{"compound": "MgS3Te4Zn6", "space_group": "Cm, monoclinic", "system": "As-for-Te substitution (site 3 of 4), 1 in 12", "method": "HSE06 hybrid DFT", "remark": "doubtful: it includes the strain energy of another functional's geometry", "ΔE_sub [eV]": 1.67}